First-principles data

Crystal, Space group, Method, Result
CaAgIn3, I4mm, r²SCAN, ħω_p 5.41 eV; square root of the mean-square Fermi velocity 9.87 ×10⁵ m/s; product of resistivity and mean free path 17.5 ×10⁻¹⁶ Ω m²; smallest principal plasma frequency 3.18 eV; largest principal plasma frequency 6.23 eV; ρλ product along the best axis 13.7 ×10⁻¹⁶ Ω m²
BaAt2·2H2O, C2/c, r²SCAN shifted to the HSE06 gap, absorption threshold for vertical transitions at α = 1 μm⁻¹ 3.68 eV; calculated onset energy in excess of the band gap Eg 0.14 eV; absorption threshold for vertical transitions at α = 10 μm⁻¹ 4.59 eV; direct-transition absorption coefficient α(589 nm) 0.00 per μm; theoretical maximum power conversion efficiency of a 0.5 μm thick solar cell from direct absorption 0.6 %
Ac2SnCl2, P-3m1, r²SCAN+rVV10, average Bader volume of Ac 27.9 Å^3; average Bader volume of Sn 50.4 Å^3; average Bader volume of Cl 30.5 Å^3
KPtPS4, I4/mcm, r²SCAN+rVV10 shifted to the HSE06 gap, absorption threshold for vertical transitions at α = 1 μm⁻¹ 3.48 eV; calculated onset energy in excess of the band gap Eg 0.68 eV; absorption threshold for vertical transitions at α = 10 μm⁻¹ 3.63 eV; direct-transition absorption coefficient α(589 nm) 0.00 per μm; theoretical maximum power conversion efficiency of a 0.5 μm thick solar cell from direct absorption 1.3 %
CsTl2BrF2, P21/m, r²SCAN+rVV10, electron effective mass along the b axis 0.56 m_0; electron m* at 19° relative to the c axis 0.74 m_0; effective electron mass at 19° to the a* axis 2.5 m_0
Zr2Pd9In, P4/mmm, r²SCAN, Bader partial charge averaged over Zr sites 1.82 e; Bader partial charge averaged over Pd sites -0.49 e; Bader partial charge averaged over In sites 0.81 e
Sc6Co5, Immm, r²SCAN, resistivity–mean free path product along the worst axis 51.0 ×10⁻¹⁶ Ω m²
ScNi2Sb2, P4/nmm, r²SCAN, unscreened free-electron (Drude) plasma energy 3.29 eV; smallest principal value of unscreened ħω_p 3.01 eV; −Re(ε)/Im(ε) at a wavelength of 633 nm 0.06; fraction of incident sunlight absorbed by an opaque specimen 46 %; visible transmittance T_vis at a film thickness of 10 nm 28 %; average interband contribution to Im(ε) in the 800–2500 nm range 29